| crystal | space group | system | functional | remark | result |
|---|---|---|---|---|---|
| TiSi$_{2}$ | Fddd, No. 70 | randomly placed C atoms on Si sites, 11.9 per 100 lattice sites, or 18% of the Si sites | r²SCAN on PBEsol geometries | the lattice partly rebuilt itself on relaxing | N(E$_{F}$) 0.39 states/(eV atom) |
| the gas-phase dissociative electron attachment e⁻ + W(CO)2(N2) → W(CO)2⁻ + N2 | - | - | ωB97M-V//ωB97X-D3(BJ) | not checked against measurements; spin-contaminated | E$_{th}$ (thermochemical, 0 K) -0.38 eV |
| an adlayer of CN on Al-terminated Al3Ta(110) | - | 1.4 nm² cell | rev-vdW-DF2 | not checked against measurements; the surface itself rearranges; at best metastable in rev-vdW-DF2; may be far too high, as forms that rebuild the surface were set aside | integral formation energy per adsorbate at 9.3 nm⁻² coverage, vs. CH$_{4}$(g), NH$_{3}$(g) and H$_{2}$(g) 2.36 eV |
| amorphous InGaZnO4 | - | Ga atom (bonded to 4 O at 1.84 to 1.87 Å) (the highest in coupling of 3 such), defect-free, quenched sample 8 | r²SCAN | such values missed their lab check; a learned potential made the glass | ⁷¹Ga C_Q 11.1 MHz; quadrupolar asymmetry 0.83 |
| Be-substituted rocksalt MgO (1 Be_Mg per 16-f.u. cell) | - | (001) film at -2% biaxial strain, space group Cm, pseudocubic axes a ≤ b | LDA | the same calculation in PBEsol on the r2SCAN+rVV10 structure missed its lab check | optical dielectric constant along the a axis 3.09; bb component of the electronic dielectric tensor 3.09; ε^∞_cc 3.15 |
| bixbyite In$_{2}$O$_{3}$ | Ia-3, No. 206 | Mo on the In site (MoIn), C2-symmetric In site, charge +3 | HSE06 | - | on-site force constant of Mo along the softest direction 34.9 eV/Å²; on-site force constant of Mo along the intermediate principal axis 40.2 eV/Å²; on-site IFC of Mo (stiffest axis) 47.9 eV/Å² |
| an extra Nb atom in amorphous Ta4N5 | - | relaxed from the largest voids, mean over sites | PBEsol on r²SCAN geometries | the same calculation in r2SCAN missed its lab check; a learned potential made the glass; single hops understate the barrier to diffusion | migration barrier of the lowest-energy single hop, relative to its starting site 1.90 eV; E$_{sol}$ at the saddle point of the easiest hop, referenced to bulk Nb 1.11 eV |
| regular Si-N bond near the interface of nitrided SiO2 on 4H-SiC(11-20) | - | 0.8 Å into the 4H-SiC from interface 1, total charge 0, reaction: among the atoms of Si-N + HF, a step that breaks F-H and forms Si-F and N-H | HSE06 | one path at one site in one model; not checked against measurements | reaction energy, ΔE 0.49 eV |
| Nb2AlC MAX phase | P63/mmc | r2SCAN structure | PBEsol | - | Sharvin conductance per unit area through the (0001) plane 0.275 ×10¹⁵ S/m²; Sharvin conductance per unit area through the (10-10) plane 0.665 ×10¹⁵ S/m²; Sharvin conductance per unit area through the (11-20) plane 0.670 ×10¹⁵ S/m²; Sharvin conductance per unit area through the (10-11) plane 0.657 ×10¹⁵ S/m² |
| Zr-substituted SnO$_{2}$ (P42/mnm, Sn-site dopant fraction x = 4.17%, N_Zr = 1.1×10²¹ cm⁻³) | - | periodic array of neutral dopants, at the undoped r2SCAN lattice, no spin-orbit coupling | HSE06 on r²SCAN geometries | this method missed its lab check | theoretical ΔE$_{g}$ on doping (host-like band edges) 0.184 eV |
| β-Si$_{3}$N$_{4}$ (0001) surface with NH$_{2}$ and NH densities of 6.0 and 6.0 nm⁻², respectively | - | reaction N-H* + SiMe3Cl → N-SiMe2Cl* + CH4 (first ligand exchange), 1.50 nm² cell | r²SCAN+rVV10 | - | R(H-C) in the transition-state geometry, new bond 1.50 Å; R(Si-N) in the transition-state geometry, new bond 1.84 Å; TS bond length of the N–H bond that is cleaved 1.23 Å; TS bond length of the Si–C bond that is cleaved 2.32 Å; lower bound on the TS imaginary frequency 1279 cm^-1 |
| clean (110) surface of tungsten in comparison with amorphous SiO$_{2}$ bearing 4.1 OH per square nanometer | - | initial uptake of (cyclopentadienyl)trimethoxohafnium after the inhibitor aniline (100 Pa; a layer with a one-molecule gap in each cell wherever it stays), precursor at 10 Pa | transition-state theory on optB88-vdW//r²SCAN+rVV10 (no better than guessing on published processes) | r2SCAN+rVV10 missed its lab check on sticking probabilities; first steps on ideal surfaces, not a film's selectivity; one patch of a glass that a learned potential made; the slab has a lower form; this approach missed its lab check on selectivity; uptake on W(110) may be too high | base-10 logarithm of the uptake rate on W(110) relative to SiO$_{2}$ at 150 °C 0.0; base-10 logarithm of the uptake rate on W(110) relative to SiO$_{2}$ at 250 °C 0.0; base-10 logarithm of the uptake rate on W(110) relative to SiO$_{2}$ at 350 °C 0.1 |